Computed values

crystal, space group, system, theory, remark, result
Sb2Te3, -, "ultrathin sheet, strained -1.5% along both in-plane axes", PBEsol, -, conduction band minimum below the vacuum level 4.03 eV
Zr5C2P3, R-3m, -, PBEsol, -, average volume per atom 15.8 A^3/atom
Sr2BiTaO6 (strontium bismuth tantalum oxide), "Pmm2, orthorhombic", same cell size and shape as Ba2BiTaO6, HSE06, -, calculated band gap 2.78 eV
Ga3PAs2, Imm2, -, GFN1-xTB (tight binding), -, average volume per atom 23.5 A^3/atom
HgCdSSe, "R3m, rhombohedral", -, HSE06, -, calculated minimum direct band gap 0.457 eV
La2LuScO6 (lanthanum lutetium scandium oxide), "P-6m2, hexagonal", -, SevenNet-l3i5 (machine-learned potential), without LO-TO splitting, maximum zone-center phonon frequency (no LO-TO splitting) 594 cm⁻¹
Mg2ZnO3 (magnesium zinc oxide), "P-3m1, trigonal", -, r2SCAN, without LO-TO splitting, maximum zone-center phonon frequency (no LO-TO splitting) 635 cm⁻¹
ordered GaSe0.5S0.5, "P3m1, trigonal", +1% [1-100] uniaxial strain, HSE06@PBE, -, calculated minimum direct band gap 1.778 eV
CaBe2As2 (calcium beryllium arsenide), "P-3m1, trigonal", -1% [0001] uniaxial strain, GW (G0W0@PBEsol), -, calculated minimum direct band gap 2.506 eV
Ca2CdNiO6, P4/mmm, -, SevenNet-l3i5 (machine-learned potential), without LO-TO splitting, maximum zone-center phonon frequency (no LO-TO splitting) 846 cm⁻¹
ordered InP0.4As0.6, "R3m, rhombohedral", -, PBE+D3, -, E_f -0.24 eV per atom
ReNbS3Te, "P3m1, trigonal", -, vdW-DF-C09, -, calculated band gap 0.00 eV
K2Sb2Al2O7, "P-3m1, trigonal", +3.6% [1-100]/[0001] shear strain, PET-MAD-S 1.6 (machine-learned potential), -, E_strained − E_unstrained 0.678 meV atom⁻¹; σ_shear 0.368 GPa
K6Si2O7, P21/c, at 16 GPa, r2SCAN, -, a-axis length 5.890 angstrom; b 8.459 angstrom; c-axis lattice parameter 10.03 angstrom; ρ 3.240 g/cm^3; average nearest-neighbor distance ⟨d_NN⟩ 1.953 angstrom; distance from potassium to the closest atom in its first coordination shell 2.425 angstrom
In4NP2As, R3m, -, GFN1-xTB (tight binding), -, G_VRH 15.76 GPa; Young's modulus (Voigt–Reuss–Hill average) 43.52 GPa; elastic stiffness coefficient c11 90.80 GPa; elastic stiffness coefficient c12 46.97 GPa; elastic stiffness coefficient c13 42.07 GPa; elastic stiffness coefficient c33 102.0 GPa
Sr2ZrRuO6 (strontium zirconium ruthenium oxide), "I4/m, tetragonal", -, r2SCAN, doubtful: it includes the strain energy of another functional's geometry, total energy with respect to the P4/mmm structure -52.53 meV atom⁻¹
Fe-Ru-Ni compound FeRuNi2, "Fm-3m, cubic", -, MACE-MPA-0 (machine-learned potential), not the ground state, lowest ω_opt(Γ) (< 0 if imaginary) 136.3 cm⁻¹
In2KCSb, "P4mm, tetragonal", ε_biax = +3% in the (001) plane, PBE, -, DOS near E_F (about ±0.2 eV) 0.380 states/eV per atom; avg. in-plane stress (+ = tension) 2.114 GPa
ordered Sn0.2Si0.8C, "I-4, tetragonal", -, MS2, doubtful: it includes the strain energy of another functional's geometry, E_f -0.04 eV per atom
Pb2ZrHfO6 (lead zirconium hafnium oxide), "P4/mmm, tetragonal", same cell size and shape as Pb2ZrTiO6, LDA, -, average nearest-neighbor distance ⟨d_NN⟩ 2.164 angstrom; mean distance between the hafnium site and the 6 closest atoms 2.001 angstrom
Cu-In-Sn compound Cu9InSn2, "P2, monoclinic", -, PBEsol, -, ρ 9.196 g/cm^3; average nearest-neighbor distance ⟨d_NN⟩ 2.571 angstrom; a-axis length 5.254 angstrom; b 4.665 angstrom; c-axis lattice parameter 6.870 angstrom; β (conventional cell) 97.71 degrees
In2B3NAs4, "R3m, rhombohedral", -, PET-OMAD-S (machine-learned potential), -, E_f 0.18 eV per atom
BiSbTe3, "R3m, rhombohedral", -, PBE+D3(BJ), -, lowest ω_opt(Γ) (< 0 if imaginary) 46.65 cm⁻¹
SnHfO4 (tin hafnium oxide), "Cmmm, orthorhombic", -, LDA, -, calculated minimum direct band gap 2.475 eV